Within RPBE//rev-vdW-DF2, the fragmentation of adsorbed Al(CH3)2ClI into Al(CH3)ClI and CH3 adspecies on Al-terminated Al3Ta(110) (remark: this method puts whole depositions too far uphill) is found to have a reaction energy at infinite separation of the adsorbed species of -0.25 eV.
Within rev-vdW-DF2, Zn(C2H5)F(a) → Zn(C2H5)(a) + F(a) on the Ir(111) facet (remark: this method puts whole depositions too far uphill) is found to have a reaction energy at infinite separation of the adsorbed species of 0.19 eV.
the reaction CH3CC* → CH2CC* + H* on Mo(110) was studied in RPBE//rev-vdW-DF2 (remark: not checked against measurements), where its reaction energy at infinite separation of the adsorbed species equals 0.28 eV.
Within RPBE//rev-vdW-DF2, scission of chemisorbed SiHN(CH3)2 into adsorbed SiN(CH3)2 and adsorbed H on CsCl-type RuSi(110) with Ru/Si termination (remark: not checked against measurements) is found to have a reaction energy at infinite separation of the adsorbed species of -0.24 eV.
Within r²SCAN+rVV10, the reaction C2H5* → H* + C2H4(g) (β-hydride elimination; the group's β H atom goes to a surface Ge atom that is two bonds from its site) at the two atoms of one dimer (Ge-C2H5 and Ge-H) on otherwise clean Si(001)-2×1, with its top layer of Ge (2.36 nm² cell) (remark: not checked against measurements; a state with two lone dangling bonds may have a lower, spin-polarized form) is found to have a reaction energy to the adsorbed products, before desorption of 1.31 eV.
the surface reaction Ru(C2H5)(CO)_ads → Ru(C2H5)_ads + CO_ads over Ru(0001) was studied in RPBE//rev-vdW-DF2 (remark: this method puts whole depositions too far uphill), where its reaction energy at infinite separation of the adsorbed species equals -0.30 eV.
The reaction Si-N + CH3OH → Si-OCH3 + H-N of one molecule with one Si-N bond in a-SiCN:H (39 at.% H, Si36N22C28H54) (at one 1.76 Å bond picked as typical, with the attacked Si bonded to 4 N, and the leaving N to 1 H and 2 Si at angles of 112° and 113° to the bond) was studied in r²SCAN+rVV10 (remark: this method missed its lab check on reaction energies; the glass is a bond-switching model; other bonds change too), where its net reaction energy E_rxn (reference: molecule in vacuum and empty glass matrix, negative values favorable) equals 1.01 eV.
Within RPBE//rev-vdW-DF2, the reaction Al(CH2CHCH2)(N(CH3)2)2* → Al(CH2CHCH2)(N(CH3)2)* + N(CH3)2* on Al/Ir-terminated IrAl(110) (remark: this method puts whole depositions too far uphill) is found to have a reaction energy at infinite separation of the adsorbed species of 0.25 eV.
Mo(NH3)(OH)* dissociation to MoO(NH3)* and H* on the Mo/N termination of β-Mo2N(001) was studied in RPBE//rev-vdW-DF2 (remark: this method puts whole depositions too far uphill), where its reaction energy at infinite separation of the adsorbed species equals -0.64 eV.
the reaction Sc(MeCp)* + H* → Sc* + MeCpH* on Al/Sc-terminated Al3Sc(111) (MeCpH: 1-methylcyclopentadiene) was studied in rev-vdW-DF2 (remark: this method puts whole depositions too far uphill), where its reaction energy at infinite separation of the adsorbed species equals 2.10 eV.
the reaction cyclo[CH(SiI3)CHCHCHCH]* → (Cp)* + SiI3* on Si-terminated NiSi2(111) was studied in optB88-vdW//rev-vdW-DF2 (remark: not checked against measurements), where its reaction energy at infinite separation of the adsorbed species equals -0.37 eV.
Ta(CH3)(a) → Ta(CH2)(a) + H(a) on the Si-terminated (10-12) face of TaSi2 was studied in RPBE//rev-vdW-DF2 (remark: this method puts whole depositions too far uphill), where its reaction energy at infinite separation of the adsorbed species equals 0.50 eV.
the reaction Rh(EtCp)(CO)2* → Rh(CO)2* + (EtCp)* on Rh(111) was studied in optB88-vdW//rev-vdW-DF2 (remark: this method puts whole depositions too far uphill), where its reaction energy at infinite separation of the adsorbed species equals -0.57 eV.
Within RPBE//r²SCAN+rVV10, the etch step *WO2 + *Cl → WO2Cl(g) (the W is an adatom, and takes Cl from the terrace) on W(110) + 0.9 Cl nm⁻² (terrace) (1.13 nm² cell) (remark: not checked against measurements) is found to have a reaction energy to the adsorbed products, before desorption of 0.75 eV and a ΔE_r to the lowest-energy adsorbed product found of 0.38 eV.
Within rev-vdW-DF2//r²SCAN+rVV10, the reaction CH3* + H* → CH4(g) (recombinative desorption) at the two atoms of one dimer (Si-CH3 and Si-H) on otherwise uncovered silicon (001) surface with 2×1 periodicity (2.36 nm² cell) (remark: not checked against measurements) is found to have a net reaction energy to the desorbed, separated products of 1.65 eV.
The reaction O-H* + Ru(tmm)(CO)3 → O-Ru(CO)3(tmm·H)* (Ru(tmm)(CO)3 = tricarbonyl(trimethylenemethane)ruthenium) at a full inhibitor layer of CF3COOH (bound by CF3COOH + OH* → C2O2F3* + H2O; 3.4 per nm²), less one molecule per cell, on amorphous SiO2 with 4.1 OH per nm² (1.45 nm² cell) was studied in r²SCAN+rVV10 (remark: not checked against measurements; one patch of a glass that a learned potential made; the slab has a lower form), where its E(adsorbed products) − E(separated reactants) equals -0.27 eV.
Within rev-vdW-DF2//r²SCAN+rVV10, the reaction MoCl5 → MoCl4* + Cl* at a full inhibitor layer of acetylacetone (enol) (bound by Hacac + OH* → C5H7O2* + H2O; 2.0 per nm²), less one molecule per cell, on amorphous TiO2 with 4.1×10¹⁴ OH/cm² (1.46 nm² cell) (remark: not checked against measurements; one patch of a glass that a learned potential made) is found to have an E(adsorbed products) − E(separated reactants) of -1.25 eV.
Within optB88-vdW//r²SCAN+rVV10, the reaction triazole → C2H2N3* + H* (by N-H scission; triazole = 1,2,4-triazole) on amorphous HfO2 with 6.7×10¹⁴ OH/cm² (1.19 nm² cell) (remark: not checked against measurements; one patch of a glass that a learned potential made) is found to have an E(adsorbed products) − E(separated reactants) of -1.12 eV.
the decomposition of adsorbed SiH3Br to adsorbed SiH3 and adsorbed Br on the silicon-terminated (10-11) face of hexagonal MoSi2 was studied in optB88-vdW//rev-vdW-DF2 (remark: not checked against measurements; the surface itself rearranges), where its reaction energy at infinite separation of the adsorbed species equals -0.97 eV.
The etch step *TiCl + *Cl → TiCl2(g) (the Ti is an adatom, and takes Cl from the terrace) on Ti(0001) + 0.8 Cl nm⁻² (terrace) (1.19 nm² cell) was studied in RPBE//r²SCAN+rVV10 (remark: not checked against measurements; its electronic state is in doubt; r2SCAN+rVV10's magnetism here may be an artefact), where its reaction energy to the adsorbed products, before desorption equals 0.20 eV and its ΔE_r to the lowest-energy adsorbed product found equals -0.08 eV.
Within rev-vdW-DF2, NCH2CH2N* dissociation to NCH2CHN* + H* on the NiAl(110) surface exposing both Al and Ni (remark: not checked against measurements) is found to have a reaction energy at infinite separation of the adsorbed species of 0.36 eV.
cyclo[CCCCHCH](ads) → CCHCHCC(ads) on the Al-terminated (100) surface of RuAl was studied in r²SCAN+rVV10//rev-vdW-DF2 (remark: not checked against measurements), where its reaction energy at infinite separation of the adsorbed species equals 0.55 eV.
the surface reaction Al(CH3CH(CH2)CH3)2(ads) + TiCl4(ads) → Al(CH3CH(CH2)CH3)2Cl(ads) + TiCl3(ads) on Al-terminated Al3Ti(110) was studied in rev-vdW-DF2 (remark: this method puts whole depositions too far uphill), where its reaction energy at infinite separation of the adsorbed species equals 0.31 eV.
The reaction RuCp2 → C10H9Ru* + H* (by C-H scission; RuCp2 = bis(cyclopentadienyl)ruthenium) at a full inhibitor layer of butylphosphonic acid (bound by BuPO3H2 → PC4H10O3* + ½ H2; 5.4 per nm²), less one molecule per cell, on bare Cu(111) slab (1.48 nm² cell) was studied in r²SCAN+rVV10 (remark: not checked against measurements; the inhibitors move aside, over an unknown barrier; the reference layer relaxed to a lower form), where its E(adsorbed products) − E(separated reactants) equals 2.28 eV.
the surface reaction PtF4* → PtF3* + F* on the Si-terminated PtSi(011) surface (axes b < a < c) was studied in r²SCAN+rVV10//rev-vdW-DF2 (remark: this method puts whole depositions too far uphill), where its reaction energy at infinite separation of the adsorbed species equals -1.57 eV.
Within optB88-vdW//rev-vdW-DF2, the reaction SiH2Cl2* → SiH2Cl* + Cl* on Si-terminated C54-TiSi2(111) precovered with 8.8 Br per nm² (1.36 nm² cell) (remark: not checked against measurements; the surface itself rearranges; the layer rearranges into a lower form than its reference; an adsorbed state may be short-lived; the layer has a lower arrangement that the search missed; the search may have missed a lower arrangement of the layer; may include a further rebuilding of the surface; the layer is metastable) is found to have a reaction energy at infinite separation of the adsorbed species of 0.48 eV.